Calculations on gaseous AsH(NEt2)2 (name: bis(diethylamino)arsine) with r2SCAN-D4//ωB97X-D3(BJ) (remark: not checked against measurements; the ion is at best metastable) yield an adiabatic electron affinity of -0.26 eV and a VDE of the anion of 0.81 eV. Calculations on the reaction CpH* → cyclo[CCH2CHCHCH]* + H* on Hf/N-terminated HfN(100) with rev-vdW-DF2 (remark: not checked against measurements) yield a ΔE_r (each adsorbed species calculated separately) of 0.70 eV. Calculations on gaseous Ga(NH2)3 (name: triamidogallium) with binary-encounter-Bethe (BEB) theory on G0W0 levels//ωB97X-D3(BJ) (remark: not checked against measurements) yield an electron impact energy at maximum σ_ion of 80 eV. Calculations on an ordered monolayer of the alcohol C12H26O (R-OH → RO* + ½ H2, R = dodecyl) on pristine Ir(111) (molecules packed at 3.93 per nm², 1 to a cell) with r2SCAN+rVV10 on rev-vdW-DF2 geometries (remark: not checked against measurements; a thicker slab probably binds a little more strongly) yield an energy change per molecule on reaction of the gas with the uncoated surface (negative if energy is released) of -1.11 eV. With r2SCAN+rVV10, we obtain for the etch step (*Ge)2(*SiH)Ge• + FNO(g) → (*Ge)2(*SiH)GeF + NO(g) (the dangling bond taking F from FNO) on H-terminated Si0.5Ge0.5(100)-(2×1) with one H per dimer atom (periodic slab with a lateral area of 1.22 nm²) (remark: one random arrangement of the alloy; the adsorbed state has already changed a bond) a zero-point vibrational energy (ZPVE) correction to the pre-reaction adsorption energy of 0 eV. Calculations on the reaction Ga(dmae)3* → Ga vacancy + Ga(dmae)3(g) (dmae = 2-dimethylaminoethoxide) at a top Ga atom (originally bonded to 5 F) on GaF3(01-12) at its fivefold site (lateral cell area of 2.01 nm²) with ωB97M-V//r2SCAN+rVV10 (remark: not checked against measurements; a state may be metastable) yield a ΔE_des of the etch product of 6.60 eV. With RPBE-D3//r2SCAN+rVV10, we obtain for CH4 adsorbed on bare Ge(111), with adatoms and rest atoms (2×2) (undissociated, 0.60 molecules/nm²) (remark: the same calculation in r2SCAN+rVV10 missed its lab check) an adsorbate binding energy E_b (more negative = stronger binding) of -0.16 eV. Calculations on N_O near the Al2O3/Al0.25Ga0.75N(0001) interface (depth 2.9 Å in a-Al2O3 from interface 2 with the N face (000-1) of Al0.25Ga0.75N, site with 3 Al neighbours) with HISS (remark: one site in one model; its depth differs with its charge; the same calculation in HSE06 missed its lab check) yield a U_eff = E(q+1) + E(q−1) − 2E(q) at q = 0 of 1.95 eV. With DFT (r2SCAN), we obtain for Gd_Ga in ordered Ga0.875Al0.125As (space group #216) (site 24g of an ordered alloy, 4 As neighbours, ⟨d⟩ = 2.46 Å) a Bader charge of the Gd atom in charge state 0 of 1.65 e. Calculations on an ordered monolayer of the silanetriol C12H12O3Si (O-H* + R-Si(OH)3 → O-Si(OH)2R* + H2O, R = biphenyl-4-yl) on 4H-SiC (0001) bearing a single OH on each uppermost Si atom (molecules packed at 4.88 per nm², 2 to a cell) with r2SCAN+rVV10 on rev-vdW-DF2 geometries (remark: this kind of calculation missed its lab check; on the hexagonally stacked one of this polytype's two terraces; such changes were mostly too negative; the silanes aren't cross-linked; the uncoated slab has two close forms, which differ in work function; a packing that reacted further is lower, so the layer may not last) yield a coating-induced vacuum level shift without band bending of -0.56 eV. With CCSD(T)//ωB97X-D3(BJ), we obtain for the gas-phase dissociative ionization e⁻ + BPhCl2 → BPhCl + Cl⁺ + 2 e⁻ (remark: not checked against measurements) a thermochemical reaction threshold ΔE(0 K) of 18.11 eV. With r2SCAN+rVV10, we obtain for the etch step (*N)2SiF2 + HF(g) + HF(g) → (*N)SiF3 + *NH + HF(g) (HF breaking the Si-N back bond, with a second HF as the proton's relay; once the site has reacted with 1 HF) on β-Si3N4(10-10) slab capped with 4.5 NH2/nm² and 4.5 NH/nm² (periodic slab with a lateral area of 1.32 nm²) (remark: charges from the smooth valence density) a partial charge (Bader) on the reacting nitrogen at the transition state of -2.04 e and a partial charge (Bader) on the reacting silicon at the transition state of 3.17 e. With HISS, we obtain for F_O in ordered Hf0.5Zr0.5O2 (space group #7) (at an O site coordinated by 1 Hf and 2 Zr (mean distance 2.11 Å), magnetic moment 1 μB in charge state 0 and 0 μB in charge state -1) (remark: such barriers missed their lab check, and real ones can be far lower) a classical e⁻ capture barrier (CCD curve crossing, q_initial = 0) of 0.26 eV. Calculations on Pt_5/θ-TaN(0001):NH (1 ML, on the next N sites) (lowest total energy among the structures sampled, no cluster-surface reaction) with RPBE (remark: the same calculation in r2SCAN+rVV10 missed its lab check; another search's cluster is lower in this method; a larger cell may hold a lower, longer shape; rests on an intact structure that is metastable against reacting with the surface; an idealized termination) yield a binding energy per atom relative to isolated adatoms (positive = bound) of 1.79 eV, a detachment energy of one atom to an isolated adatom of 3.04 eV, a ΔE per atom relative to bulk metal of 1.88 eV, a binding energy per atom relative to free atoms (positive = bound) of 2.95 eV and an E_3 + E_2 − E_N (adsorbed clusters, N the total number of atoms) of 2.32 eV. Calculations on cubic BN (F-43m) doped with Ge on 1.56% of the N sites (1.3×10²¹ cm⁻³) (neutral dopants in a periodic supercell, lattice constants fixed at the undoped r2SCAN values, 3m site symmetry, without SOC) with HSE06 on r2SCAN geometries (remark: not checked against measurements; another form is close in energy, and other methods may prefer it) yield a total spin moment per impurity of 1 μB, a local magnetic moment of Ge of 0.30 μB and a local magnetic moment on the neighbors of Ge of 0.28 μB. Calculations on S_i in rhodium silicide (RhSi) (space group #62) (P_S2 = 1 bar, solid solution only, compounds not considered) with RPBE on rescaled r2SCAN geometries (remark: not checked against measurements) yield a log10 of the sulfur solubility (atoms per host atom) at 100 °C of -49.2, a log10 of the sulfur solubility (atoms per host atom) at 400 °C of -29.8 and a log10 of the sulfur solubility (atoms per host atom) at 800 °C of -20.7. Calculations on a top Al atom (originally bonded to 3 F and 3 O) carrying 3 Br (the surface has 3 F fewer) on surface-fluorinated α-Al2O3(0001), 10.2 F nm⁻² (reconstructed surface, 1.37 nm² cell) with r2SCAN+rVV10 (remark: a state may be metastable; the surface has many rebuilt forms, and lower ones may exist) yield a displacement of the Al atom toward the vacuum of 0.11 angstrom. With DFT (r2SCAN), we obtain for P trapped at a vacancy of C in TaC (space group Fm-3m) (P next to 6 Ta, including the vacancy's formation, P taken from PH3 with release of H2, removed C referred to the pure element) (remark: not checked against measurements) an E_sol (no ZPE) of 2.19 eV and a dissolution energy including zero-point vibrational energy of 2.04 eV. With r2SCAN+rVV10, we obtain for the reaction Si-CH3 + HBr → Si-Br + CH4 of one molecule with one Si-CH3 bond in methyl-terminated OSG (SiCOH) with Me/Si = 1.0 (Si22C22O33H66 cell) (representative 1.84 Å Si–C bond, attacked Si with O at 1.62, 1.63, 1.63 Å and C at 1.84 Å, leaving C bonded to 3 H and 1 Si, angles to the bond 111°, 111°, 111°) (remark: this method missed its lab check on reaction energies; the glass is a bond-switching model) a Δ_rG at 25 °C and gas partial pressures of 1 bar each, with the by-product released as a gas of -0.91 eV, a Δ_rG at 400 °C and gas partial pressures of 1 bar each, with the by-product released as a gas of -0.87 eV and a Δ_rG at 900 °C and gas partial pressures of 1 bar each, with the by-product released as a gas of -0.78 eV. With PBEsol ΔSCF on r2SCAN+rVV10 geometries, we obtain for a Si atom (bonded to 3 H and Si, and to O of the surface) of intact adsorbed Si2H6 on clean monoclinic HfO2(-111) surface (areal coverage of 0.76 per square nanometer) (remark: not checked against measurements; at best metastable, as a reacted form is lower) a Si 2p3/2 XPS chemical shift referenced to the Si atom bonded to Si and 3 H in the free Si2H6 molecule of -0.85 eV. Calculations on the reactant complex of the gas-phase abstraction Al(CH3)2Cl + CF3 → Al(CH2)(CH3)Cl + CHF3 (doublet) with PBE0-D3(BJ)//ωB97X-D3(BJ) (remark: not checked against measurements) yield an enthalpy minus the summed enthalpies of the isolated reactants, all at 298 K of -14.3 kJ/mol. Calculations on the elementary step cyclo[CH(SiCl3)CHCHCHCH]* → cyclo[CH(SiCl2)CHCHCHCH]* + Cl* on C54-type TiSi2(131) with mixed Si/Ti termination (lattice setting a < b < c) with optB88-vdW//rev-vdW-DF2 (remark: not checked against measurements) yield a ΔE_r (each adsorbed species calculated separately) of -2.05 eV. Calculations on the gas-phase conversion of SiH2I2 to SiH2BrI via protonolysis by HBr with release of HI with ωB97M-V//ωB97X-D3(BJ) yield a molar reaction enthalpy Δ_rH at T = 298 K of -11.1 kJ/mol, a ΔG of reaction at 100 °C and 1 bar of -13.5 kJ/mol, a ΔG of reaction at 200 °C and 1 bar of -14.2 kJ/mol, a ΔG of reaction at 300 °C and 1 bar of -14.9 kJ/mol and a ΔG of reaction at 400 °C and 1 bar of -15.6 kJ/mol. With HSE06 ΔSCF on r2SCAN+rVV10 geometries, we obtain for an Al atom (in C4H10AlO; bonded to O and C, and to 2 O of the surface) of the adsorbed product of the step O-H* + AlMe2(OiPr) → O-AlMe(OiPr)* + CH4 on hydroxylated wurtzite ZnO(0001), with 5.6 bridging OH per nm² (coverage 0.92 per nm²) (remark: its lab check passed, but had no case like this; the slab has an unscreened polarization field; the slab's own field lowers the top's lines by roughly 0.2 eV against the substrate's; its calibration, in a metal, may not carry over; the product may have lower forms) an Al 2p3/2 core-level binding energy (CLBE, from the surface's pre-adsorption vacuum level, aligned to one measured peak) of 76.02 eV.